Simulation summary

| Formula | Symmetry | Theory | Volume per atom [Å^3/atom] |
|---|---|---|---|
| PbCs₂GeBr₆ | P3̄m1 | r2SCAN+rVV10 | 36.6 |
| NiMgGe₂ | Pbam | DFT-r2SCAN | 15.5 |
| NaTlMg2F6 | R3 | DFT-r2SCAN | 12.7 |
| CaRh2As2 | I4/mmm | DFT-PBEsol | 17.5 |